Calculated properties

CuInGeS4 (space group I-4); HSE06 with spin-orbit coupling; n-region electron density-of-states mass mde: 0.29 mₑ; calculated minimum direct gap minus fundamental gap: 0.00 eV